According to PBEsol, the (110) face of NiCo2 (I4/mmm) (d_slab = 8.6 Å) has a WF of 4.9 eV.

According to r2SCAN, the (001) face of AlTa2O6 (P42/mnm) (d_slab = 8.9 Å) has a WF of 4.3 eV.

According to r2SCAN, the (110) surface of Ti5In4 (I4/mmm) (14.3 Å film) has a WF of 4.5 eV.

According to HISS+SOC, the (100) face of Zn4LaMg2 (I4/mmm) (d_slab = 10.4 Å) has a WF of 4.2 eV.

At the WC level, the (100) face of In3Ag7 (C2/m) (d_slab = 21.9 Å) shows a WF of 4.0 eV.

At the optB88-vdW level, the (101) face of HfSb2 (I4/mcm) (d_slab = 11.3 Å) shows a WF of 4.4 eV.

At the r2SCAN level, the (10-10) face of MgSr5 (P-62m) (d_slab = 18.2 Å) shows a WF of 2.5 eV.

According to r2SCAN, a thin (001)-oriented layer of Ni3Nb (around 14 Å in thickness) has a WF of 4.2 eV.

According to r2SCAN, the (101) face of AgCo5Ti4 (P4/mmm) (d_slab = 11.7 Å) (remark: doubtful) has a WF of 3.6 eV.

According to r2SCAN, the (010) face of Ag2Ba4O (P21/m) (d_slab = 11.7 Å) has a WF of 2.3 eV.

According to r2SCAN, a thin (001)-oriented layer of Ga2V2Nb (approximately 10 Å in thickness, {110}-oriented in the parent tetragonal frame, titanium in place of the outermost vanadium) (remark: doubtful) has a WF of 3.1 eV.

According to BEEF-vdW, the (101) face of Ni4Sc5Mg (P4/mmm) (d_slab = 12.4 Å) has a WF of 3.9 eV.

According to r2SCAN, the (100) surface of Pd7Cu5 (C2/m) (10.8 Å film) has a WF of 4.9 eV.

At the r2SCAN+rVV10 level, the (10-10) surface of ScPtNiGa (P63mc) (7.2 Å film) shows a WF of 4.0 eV.

At the PBEsol level, the (100) face of W4Nb (C2/m) (d_slab = 19.4 Å) shows a WF of 4.4 eV.

At the BEEF-vdW level, the (11-20) surface of Sc4GaC2Bi (P-6m2) (8.4 Å film) shows a WF of 3.2 eV.

According to WC, a thin (100)-oriented layer of Ga2Rh2Y (thickness ≈ 8 Å, indices referred to the ordered cell, Ge substituted for the outermost Ga) has a WF of 4.1 eV.

At the PBEsol level, the (10-10) surface of MgCu5 (R32) (7.8 Å film) shows a WF of 4.1 eV.

According to rVV10, a sheet of ScTeSe4 (C2/m) (1 layer) has a WF of 6.1 eV.

At the PBEsol level, the (0001) face of Pd3Te2 (R32) (d_slab = 7.9 Å) shows a WF of 5.1 eV.

According to HSE06, the (110) surface of V4CrCo (P4/mmm) (4.1 Å film) has a WF of 4.5 eV.

According to HSE06, the (110) face of PtSnGe (F-43m) (d_slab = 8.8 Å) (remark: doubtful) has a WF of 4.6 eV.

According to HSE06, the (100) face of AlCu2Ni (I4/mmm) (d_slab = 3.5 Å) (remark: doubtful) has a WF of 4.4 eV.

According to PBEsol, the (0001) surface of CrPt3 (P63/mmc) (4.5 Å film) has a WF of 5.4 eV.

According to PBEsol, the (010) face of Al2CuNi2Ti (Amm2) (d_slab = 8.5 Å) has a WF of 4.5 eV.

According to rev-vdW-DF2, the (0001) face of Pb3Ba (R-3m) (d_slab = 22.9 Å) has a WF of 3.3 eV.

At the PBEsol level, the (110) face of NbHf2CN2 (I4mm) (d_slab = 11.2 Å) shows a WF of 2.9 eV.

According to r2SCAN+D3(BJ), the (110) face of Nb2Ti2CN3 (P4/mmm) (d_slab = 4.3 Å) has a WF of 3.0 eV.

According to PBEsol, the (11-20) face of GaInTe (P3m1) (d_slab = 10.4 Å) has a WF of 4.0 eV.

According to HSE06, the (101) face of Mn5WTa4 (P4/mmm) (d_slab = 11.8 Å) has a WF of 3.9 eV.

At the LDA level, the (110) face of SnAg (I4/m) (d_slab = 7.5 Å) shows a WF of 4.4 eV.

According to PBEsol, the (110) surface of Ti5Pt4Pd (P4/mmm) (7.9 Å film) has a WF of 4.2 eV.